Pt11In5 (P2/m) by r2SCAN → V/N 16.5 Å^3/atom
CsTlTa2S6 (Cm) by r2SCAN → net spin moment 0.00 μ_B/atom
Mg(OH)2·H2O (Cc) by r2SCAN → net spin moment 0.00 μ_B/atom
Cs2NaIrF6 (Fm-3m) by DD-r2SCANH with spin-orbit coupling → offset of the lowest direct gap above the band gap computed with DD-r²SCANH 0.00 eV